{"formula": "Pca2_1 ZrO2 (101) slab in vacuum (8 cation layers)", "case": "polar axis ∥ c, biaxial strain ε = +3%, uncapped", "xc": "r2SCAN+rVV10", "remark": "not checked against measurements; includes the effect of the field from its faces' net charge; it may have no barrier to the lower form; only metastable", "half the slab's total excess 2D stress along the 5.21 Å lattice vector (tensile positive) [N/m]": -5.39, "excess stress per surface transverse to the 5.21 Å cell edge (positive values tensile) [N/m]": -1.30, "magnitude of the excess stress σ_xy per face (x along the 5.21 Å cell edge) [N/m]": 0.34}